Simulation summary

## Sr2MnHfS5 (Cmc21)
r2SCAN results
energy above hull (E_hull): 24 meV per atom
E_coh: 5.04 eV per atom
theoretical density: 4.52 g/cc
ΔHf (incl. SOC): -1.937 eV per atom

## Mg8Rh2Au (C2/m)
r2SCAN results
ρλ along the worst axis: 16.3 ×10⁻¹⁶ Ω m²

## Ni4Ga3Si (R3)
r2SCAN results
minimum Ni–Si interatomic distance: 2.26 Å
minimum Ni–Ga interatomic distance: 2.40 Å

## Na2YPaTe4 (P2/m)
r2SCAN+rVV10 results
Y 4d PDOS at EF (states/eV/Y atom): 0.38
Pa 6d PDOS at EF (states/eV/Pa atom): 0.32
Pa 5f PDOS at EF (states/eV/Pa atom): 1.05
Te 5s PDOS at EF (states/eV/Te atom): 0.002
Te 5p PDOS at EF (states/eV/Te atom): 0.041

## NaBaIrH6 (F-43m)
r2SCAN results
B/G: 2.35
longitudinal speed of sound: 3.37 km s⁻¹
transverse sound velocity: 1.75 km s⁻¹
mean sound velocity vm: 1.96 km s⁻¹
Debye temp.: 248 K
minimum lattice thermal conductivity κ_min: 0.69 W/mK

## RbAuI6 (P-1)
r2SCAN+rVV10 results
formation energy from the elements: -0.47 eV per atom

## YRuGe2 (P21/m)
r2SCAN results
CIELAB lightness L*: 73
CIE 1976 a* coordinate: 1
CIELAB b* (+ yellow, − blue): 2
chroma C*: 2

## Li2ZnGeS4 (Pc)
HSE06 results
computed minimum direct band gap: 4.02 eV
computed Eg (with SOC): 3.88 eV
observed: band gap = 3.49 eV (β, monoclinic)

## La2AuIn3 (Pmm2)
r2SCAN results
density of states at the Fermi level: 0.63 per eV per atom

## Mo8Ru (I4/mmm)
r2SCAN results
formation energy from the elements: 0.07 eV per atom

## Sr3Ce2ZrP6 (C2/m)
r2SCAN+rVV10 results
volume per atom: 25.2 Å^3/atom

## Ta2VMn (P4/mmm)
r2SCAN results
ħω_p: 5.16 eV
rms electron group velocity at EF: 3.77 ×10⁵ m/s
ρ0λ product: 8.08 ×10⁻¹⁶ Ω m²
lowest plasma frequency ωp: 5.14 eV
maximum Drude plasma frequency: 5.21 eV
ρ × λ (best axis): 7.89 ×10⁻¹⁶ Ω m²

## Ba4Pd3ThO12 (R-3m)
r2SCAN results
barium 5p occupation number per atom: 5.9
band center ε_5p − E_VBM of occupied Ba states: -11.34 eV
palladium 4d occupation number per atom: 7.9
band center ε_4d − E_VBM of occupied Pd states: -3.67 eV
thorium 6d occupation number per atom: 1.7
band center ε_6d − E_VBM of occupied Th states: -2.99 eV

## SrLaCrO4 (I4mm)
HSE06 results
computed minimum direct band gap: 3.89 eV

## Cs3Rh2F9 (P63/mmc)
r2SCAN results
⟨q_Bader⟩(Cs): 0.94 e
⟨q_Bader⟩(Rh): 1.59 e
⟨q_Bader⟩(F): -0.67 e

## Rb2CuCl4·2H2O (P42/mnm)
r2SCAN results
Cu local moment: 0.67 μ_B

## C8H10BLiO10 (P-1)
HSE06 results
computed minimum direct band gap: 4.59 eV
computed Eg (with SOC): 4.57 eV

## Hf6RhIr5 (C2/m)
r2SCAN results
mean atoms-in-molecules (AIM) basin volume for Hf: 12.7 Å3
mean atoms-in-molecules (AIM) basin volume for Rh: 19.7 Å3
mean atoms-in-molecules (AIM) basin volume for Ir: 23.6 Å3

## TiNbSi (P-62m)
r2SCAN results
450 nm reflectance: 42 %
550 nm reflectance: 61 %
633 nm reflectance: 63 %
650 nm reflectance: 63 %

## CaRhZnSi2 (I-4m2)
r2SCAN results
unscreened Drude plasma frequency ħω_p: 4.73 eV
minimum unscreened plasma energy over polarizations: 4.61 eV
energy of the lowest plasmon mode: 16.12 eV
plasmonic quality factor −ε1/ε2 at 633 nm: 0.26
αs (opaque sample): 43 %
luminous transmittance of a 10 nm thick film: 44 %

## hexagonal rubidium hexafluoromanganate(IV)
r2SCAN+U results
⟨q_Bader⟩(Rb): 0.93 e
⟨q_Bader⟩(Mn): 2.25 e
⟨q_Bader⟩(F): -0.68 e

## K2AgGa3F12 (R-3m)
r2SCAN shifted to the HSE06 gap results
index of refraction at 589 nm for light polarized perpendicular to the c-axis: 1.44
n (E ∥ c, λ = 589 nm): 1.46

## C10H16ClNO (P21)
r2SCAN + SOC results
energy separation of the spin-split valence bands: 0.00 meV
spin splitting of the conduction band: 0.00 meV

## TaAl12 (Im-3)
r2SCAN results
formation energy from the elements: -0.04 eV per atom

## CaLaN (P3m1)
r2SCAN+rVV10 results
real permittivity ε′ at 633 nm: -0.05
ε″(633 nm): 5.6

## RbSb(PO4)2 (P-3)
r2SCAN results
formation energy from the elements: -2.18 eV per atom

## YAgAu (I4mm)
r2SCAN results
yttrium 4d occupation number per atom: 2.3
band center ε_4d − EF of occupied Y states: -2.64 eV
silver 4d occupation number per atom: 9.8
band center ε_4d − EF of occupied Ag states: -5.22 eV
gold 5d occupation number per atom: 9.6
band center ε_5d − EF of occupied Au states: -4.88 eV

## Sc3PtAl3Sn2 (P-62m)
r2SCAN results
shear modulus μ: 56.1 GPa
Young modulus: 141 GPa
Poisson coefficient: 0.26
theoretical density: 6.11 g/cc
hydrostatic bulk modulus: 95.4 GPa
universal anisotropy: 0.31

## ordered TiIrGa0.5Al0.5 (P-6m2)
r2SCAN results
density of states at the Fermi level with spin-orbit coupling: 0.40 per eV per atom

## Ba3SnGe2O8 (P-3m1)
r2SCAN results
volume per atom: 16.8 Å^3/atom

## La2AgAuZn4 (Amm2)
r2SCAN results
CIELAB lightness L*: 83
CIE 1976 a* coordinate: -4
CIELAB b* (+ yellow, − blue): 6
chroma C*: 8

## NaCrTiO4 (Imma)
HSE06 results
size of the largest magnetic moment inside any chromium atomic sphere: 2.50 μ_B